First-principles data

hexagonal TlGaSeTe [P6₃mc]; PBE+D3(BJ); mean atomic volume: 29.9 Å³ per atom
monoclinic Cd₂MnZnTe₄ (cadmium manganese zinc telluride) [Cm], uniaxial strain ∥ [100]: +1%; SevenNet-0+D3(BJ) (machine-learned potential); mean atomic volume: 31.8 Å³ per atom